First-principles data

A neutral vacancy on the C sublattice (VC) (site 5 of 5) in C5MoSi4 (P3m1) (relative to the pure elements, supercell of 40 atoms) was studied in MACE-MPA-0 (machine-learned potential), where its formation energy equals 0.79 eV.

Within PET-OMat-S (machine-learned potential), a neutral In-on-Ga antisite in InGaAl2O6 (R3) (40-atom cell, from the pure elements) is found to have a formation energy of 0.98 eV.

Within optB88-vdW, a neutral vacancy on the Ag sublattice (VAg) (10-fold site) in β-disilver telluride (P21/c) (in the silver-rich limit, using a cell of 24 atoms) (remark: doubtful: it includes the strain energy of another functional's geometry) is found to have a formation energy of 0.11 eV.

A neutral vacancy on the Zn sublattice (VZn) (site 1 of 2) in MnO2Zn (P1) (relative to the pure elements, supercell of 32 atoms) was studied in DFT (PBE), where its formation energy equals 1.93 eV.

Within MACE-MPA-0 (machine-learned potential), a neutral vacancy on the Si sublattice (VSi) in titanium monosilicide (Cmmm) (in the titanium-rich limit, using a cell of 32 atoms) is found to have a formation energy of 0.74 eV.

Neutral O at an interstitial site (O_i) in face-centered cubic copper (relative to the pure elements, supercell of 27 atoms) was studied in DFT (PBE) (remark: doubtful), where its formation energy equals 0.12 eV.

Within DFT (PBE), a neutral vacancy on the Ni sublattice (VNi) (site 2 of 2) in CoNiSi4 (Imma) (relative to the pure elements, supercell of 24 atoms) is found to have a formation energy of 2.63 eV.

A neutral vacancy on the Se sublattice (VSe) in Be4Se3Te (P-43m) (relative to the pure elements, supercell of 32 atoms) was studied in r2SCAN+rVV10 (remark: doubtful: it includes the strain energy of another functional's geometry), where its formation energy equals 5.32 eV.

Within DFT (PBE), a neutral Cl vacancy (13-fold site) in Ba3CaF4Cl4 (I4mm) (24-atom cell, from the pure elements) is found to have a formation energy of 4.40 eV.

Within rev-vdW-DF2, neutral Li at an interstitial site (Li_i) in Al2CdO6Sn (P-3m1) (relative to the pure elements, supercell of 30 atoms) is found to have a formation energy of -2.62 eV.

A neutral Ga interstitial (Ga_i) in Al4As6GaIn (P2) (relative to the pure elements, supercell of 24 atoms) was studied in PET-OMat-S (machine-learned potential), where its formation energy equals 2.32 eV.

Within SevenNet-l3i5 (machine-learned potential), a neutral Hf interstitial (Hf_i) in Hf2O8TiZr (Pm) (relative to the pure elements, supercell of 24 atoms) is found to have a formation energy of 1.69 eV.

A neutral vacancy on the Br sublattice (VBr) in BrClNa6O2 (Fm-3m) (relative to the pure elements, supercell of 40 atoms) was studied in SevenNet-0 (machine-learned potential), where its formation energy equals 3.23 eV.

A neutral As vacancy (next to 3 Al and 1 Ga) in GaAl4As5 (I-4) (30-atom cell, from the pure elements) was studied in DFT (PBEsol), where its formation energy equals 3.79 eV.

Within DFT-LDA, a neutral vacancy on the O sublattice (VO) (next to 1 Ti) in BaO6SnSrTi (Pmm2) (relative to the pure elements, supercell of 30 atoms) is found to have a formation energy of 6.51 eV.

Within MACE-MPA-0 (machine-learned potential), a neutral Ni-on-Si antisite defect (NiSi) in Co3NiSi8 (Pm-3m) (relative to the pure elements, supercell of 24 atoms) is found to have a formation energy of 0.61 eV.